Q: What does MACE-MPA-0 (machine-learned potential) give for Si_Ge in orthorhombic CuIrGeS₄ in No. 74 (1 of 4 replaced)?
A: The substitution energy E_sub is -0.62 eV.

Task: estimate the PBEsol result for Ru_Fe in hexagonal Ta₃FeS₆ in No. 182 (1 of 4 replaced).
Answer: substitution energy E_sub 0.18 eV

Q: What does PBEsol give for Se substituting for Ta in M-type GdTaO4 in C2/c (1 in 4)?
A: The substitution energy E_sub is 8.64 eV.

Q: What does BEEF-vdW give for Nb_Mo (site 2 of 4) in triclinic ordered MoS₀.₂₅Se₀.₂₅Te₁.₅ in No. 1 (1 of 16 replaced) (remark: doubtful: it includes the strain energy of another functional's geometry)?
A: The substitution energy E_sub is -1.01 eV.

Task: estimate the HSE06 result for Hf_La in cubic SrLa₂O₄ in No. 227 (1 of 8 replaced).
Answer: substitution energy E_sub 0.84 eV

Q: What does SOGGA give for Ag substituting for In in CuIn2Bi2 in C2/c (1 in 12) (remark: doubtful: it includes the strain energy of another functional's geometry)?
A: The substitution energy E_sub is 0.34 eV.

Task: estimate the rev-vdW-DF2 result for Y_Ca in tetragonal CaZnIn₅ in No. 123 (1 of 4 replaced) (remark: doubtful: it includes the strain energy of another functional's geometry).
Answer: substitution energy E_sub -0.17 eV

Task: estimate the LDA result for Mo substituting for Ta in TaP in I41md (1 in 18) (remark: doubtful: it includes the strain energy of another functional's geometry).
Answer: substitution energy E_sub 0.58 eV